formula  system  functional  remark  built-in voltage (top electron barrier minus bottom, at zero displacement field) [V]
ferroelectric Pca2_1 ZrO2(111) film sandwiched between Ru(0001) electrodes under short-circuit conditions  6 cation planes thick, hcp Ru strained to fit the film, abrupt single-domain model, polarization counted from cubic fluorite, with 1 O removed for each outermost cation at its top interface  LDA on r2SCAN+rVV10 geometries  not checked against measurements; such voltages were far off in lab checks, mostly with the wrong sign  -0.30
T-phase (P4mm) PbZr0.5Ti0.5O3 (001) layer between two grounded Ag (001) contacts  16 cation planes thick, ending in (Zr,Ti)O2 below and PbO above, ordered alloy, fcc Ag strained to fit the film, single domain  LDA on r2SCAN+rVV10 geometries  not checked against measurements; sensitive to the k-mesh; an interface reacted; a band edge may be pinned at the Fermi level; such voltages were far off in lab checks, mostly with the wrong sign  0.30
polar Pca2_1 HfO2(001) slab between the Ti faces of two TiN(111) electrodes shorted together  8 cation planes thick, rock-salt TiN strained to fit the film, abrupt single-domain model, polarization counted from cubic fluorite, with 1/2 O removed for each outermost cation at its top interface  TASK on r2SCAN+rVV10 geometries  not checked against measurements; electrons in the film probably pin an interface's barrier; such voltages were far off in lab checks, mostly with the wrong sign  -0.51
a shorted capacitor of wurtzite Al0.67Sc0.33N (0001) between Ti-ended TiN(111) electrodes  8 cation planes thick, ordered alloy with zigzag chains of the rarer cation, rock-salt TiN strained to fit the film, abrupt single-domain model, with W in place of the metal of the electrode's first plane at its top interface  TASK on r2SCAN+rVV10 geometries  not checked against measurements; the electrode is strained by up to 5.6%; an electrode reconstructed; such voltages were far off in lab checks, mostly with the wrong sign  -0.07